## 2×1-reconstructed Si0.5Ge0.5(100) surface, one H per dimer atom, etch step (*Ge)2(*SiH)GeH + F2(g) → (*Ge)2GeHF + *SiHF (F2 breaking the Ge-Si dimer bond), lateral cell area of 1.22 nm²
r2SCAN+rVV10 results
remark: one random arrangement of the alloy
zero-point correction to the reaction energy (from the separated reactants to the product): 0.07 eV

## x = 1.75 composition of a-SiOₓ modeled by Si40O70, one H2O molecule
rev-vdW-DF2 on r2SCAN+rVV10 geometries results
remark: not checked against measurements; the glass is a bond-switching model
barrier to permeation (highest point of the easiest path through the glass, relative to the free gas, median over 5 cells): 0.43 eV
barrier to diffusion (highest point of the easiest path through the glass, relative to the lowest site, median over 5 cells): 0.86 eV

## reaction CuCl* → Cu* + Cl* on Al-terminated θ-CuAl2(001) precovered with 4.1 CH3 per nm², simulation cell of 1.46 nm² in the surface plane
harmonic transition-state theory on RPBE//rev-vdW-DF2 results
remark: the surface itself rearranges; an adsorbed state may be short-lived; it may split as it lands; no saddle, as the path falls straight to the products
log10 of the forward rate constant in s⁻¹ (200 °C): 11.5
log10 of the forward rate constant in s⁻¹ (300 °C): 11.7
log10 of the forward rate constant in s⁻¹ (400 °C): 11.8

## 4H-SiC (space group P63mc), N on C's site next to a vacancy of C, in its lowest form at each charge
HSE results
remark: its two charges lie on unlike sites or axes; a charge isn't stable at this strain; not checked against measurements
transition level above the valence band top at +2% biaxial strain in the (001) plane (+1/0): 2.038 eV

## gaseous InCl2(OtBu), name: (tert-butoxo)dichloroindium
ωB97M-V//ωB97X-D3(BJ) results
remark: not checked against measurements
vertical ionization energy: 10.02 eV
vertical electron affinity: 0.68 eV
adiabatic electron affinity: 2.07 eV
anion vertical detachment energy: 3.29 eV

## Mo(PF3)5(a) → Mo(PF3)4(a) + PF3(a) at the Si-terminated Mo3Si(110) surface
harmonic transition-state theory on r2SCAN+rVV10//rev-vdW-DF2 results
remark: the same calculation in rev-vdW-DF2 missed its lab check on barriers; a ligand is bound by another atom than usual
log10 of the forward rate constant in s⁻¹ (200 °C): 12.4
log10 of the forward rate constant in s⁻¹ (300 °C): 12.4
log10 of the forward rate constant in s⁻¹ (400 °C): 12.4

## N_O at the 180° domain wall on (010) in polar orthorhombic ZrO2 (space group Pca2_1), opposite tetragonal-mode signs in the two domains, no polar-layer offset (locally Pbca), q = -1, defect at nonpolar parent coordinates (0.25, 0.25, 0.25), 4-coordinate O site, 54 Å² of DW per defect, DW motion with O crossing the cation plane
LDA on r2SCAN+rVV10 geometries results
remark: not checked against measurements
barrier for the same area of wall without the defect: 0.690 eV

## gaseous NbCl4, 10 Pa in N2 diluent (100 Pa)
unimolecular rate theory on CCSD(T)//PBE0-D3(BJ) results
remark: the same calculation in ωB97M-V missed its lab check on main-group rates
log10 of an upper bound on the total one-step unimolecular decomposition rate in s⁻¹ (100 °C): -37.8
log10 of an upper bound on the total one-step unimolecular decomposition rate in s⁻¹ (200 °C): -26.4
log10 of an upper bound on the total one-step unimolecular decomposition rate in s⁻¹ (300 °C): -19.1
log10 of an upper bound on the total one-step unimolecular decomposition rate in s⁻¹ (400 °C): -14.2

## SiH4 adsorbed on zinc-blende ZnS(110), with one H2S for each top Zn, a third of them split into SH and H, not dissociated, surface concentration 0.82E14 cm-2
ωB97M-V//r2SCAN+rVV10 results
remark: not checked against measurements; the surface is metastable, as it has a lower form
adsorption energy (negative if bound): -0.31 eV

## otherwise hydrogen-covered silicon (001)-(2×1) surface with SB steps in the rebonded configuration, reaction SiH3CH3(g) → SiH3* + CH3* (dissociative adsorption) at two neighbouring rebonded atoms at a step's foot (bare Si and bare Si), 4.73 nm² slab cell
transition-state theory on RPBE//r2SCAN+rVV10 results
remark: r2SCAN+rVV10 missed its lab check on barriers
log10 of the rate of crossing the barrier in s⁻¹ (from the gas at 1 Torr, per free site, 400 °C): -7.1
log10 of the rate of crossing the barrier in s⁻¹ (from the gas at 1 Torr, per free site, 600 °C): -5.0
log10 of the rate of crossing the barrier in s⁻¹ (from the gas at 1 Torr, per free site, 800 °C): -3.7
log10 of the rate of crossing the barrier in s⁻¹ (from the gas at 1 Torr, per free site, 1000 °C): -2.8

## ZrO2:Sr (Pca2₁, 3.12% cation-site substitution, 1.56% of O sites vacant for charge balance), (111) thin film under -3% epitaxial strain, equal biaxial, one Zr31SrO63 SQS supercell, single-domain, Cartesian 1 along the longest lattice vector of the polar cell, 3 along +P with fluorite as the zero of polarization
DFT-LDA results
remark: not checked against measurements
elastic constant C11: 424 GPa
elastic constant C22: 368 GPa
elastic constant C33: 316 GPa
elastic constant C23: 112 GPa
elastic constant C13: 145 GPa
elastic constant C12: 188 GPa

## hexagonal C (carbon) (space group P63/mmc, #194), cleavage fracture on (0001) planes, layered graphitic form, cut through a 3.33 Å gap between planes of atoms
r2SCAN+rVV10 results
rigid separation energy (at a rigid opening of 1.05 Å): 0.206 J/m²
rigid separation energy (at a rigid opening of 1.4 Å): 0.260 J/m²
rigid separation energy (at a rigid opening of 1.9 Å): 0.312 J/m²
rigid separation energy (at a rigid opening of 2.6 Å): 0.354 J/m²
rigid separation energy (at a rigid opening of 3.6 Å): 0.385 J/m²
rigid separation energy (rigidly separated, far apart): 0.425 J/m²

## [Ru(C5H7O2)(OH)(H2O)3]⁺ dissolved in water, octahedral, doublet, ligand bound by 2 carbonyl O; ligand, in any protonation state: acetylacetonate
ωB97M-V/SMD//B3LYP-D4 with no outer waters results
lowest Wiberg bond order from Ru to the ligand's carbonyl O: 0.39
highest Wiberg bond order from Ru to the ligand's carbonyl O: 0.43
Wiberg bond order from Ru to hydroxide: 0.68
lowest Wiberg bond order from Ru to water: 0.27
highest Wiberg bond order from Ru to water: 0.35

## Al(C2H5)Br adsorbed on Al/Sc-terminated Al3Sc(111)
rev-vdW-DF2 results
remark: this method missed its lab check
formation energy (against Al(s), HBr(g), CH4(g) and H2(g)): -1.03 eV

## gadolinium-doped AlN, rocksalt phase, doping level 16.7% of cation sites, zero stress, one Al40Gd8N48 special quasirandom structure (SQS)
HSE06 on r2SCAN+rVV10 geometries results
remark: not checked against measurements; 4f levels left out
highest filled level relative to the wurtzite phase's (aligned at the anions): 0.75 eV
lowest empty level relative to the wurtzite phase's (aligned at the anions): -0.55 eV

## extra O atom at an interstitial site near the amorphous HfO2/amorphous InGaZn4O7 interface, 0.5 Å into the amorphous InGaZn4O7 from interface 1, bonded to 1 Ga + 1 Hf + 1 O at charge 0, bonded to 1 Ga + 1 Hf + 2 Zn at charge -2
HSE results
remark: one site in one model; this method missed its lab check
isotropic O-17 hyperfine coupling of the atom with the most spin (charge state -1): -65.6 MHz